DFT results

hexagonal GaTi₃N₂ [P6₃/mmc] by a learned potential, Reuss's bound at 300 K, on a structure that the potential relaxed and DFT didn't => Reuss bulk modulus at 300 K from a machine-learning interatomic potential 186.6 GPa